DFT results

Calculations on the recoil ejection of N from the surface of TiN(100), initially bare, with N swapped for 3 Cl at 2.8 nm⁻² (one trajectory with 11.79 eV imparted along the outward normal to N lying 2.65 Å below the uppermost atom and held to the surface by 4 N-Ti bonds, 0.71 nm² surface cell at 0 K) with r2SCAN molecular dynamics yield a strongest attractive force pulling the nitrogen atom back towards the surface of 6.28 eV/Å, a nitrogen height increase Δh at peak force of 1.16 Å, a polar ejection angle θ as the N clears the surface of 14 deg, a lateral translational energy of N upon detachment from the surface of 0.06 eV, a total kinetic energy of the slab atoms at the moment the N comes clear of 1.20 eV and a largest displacement of any substrate atom when the nitrogen atom breaks free of the surface of 0.61 Å.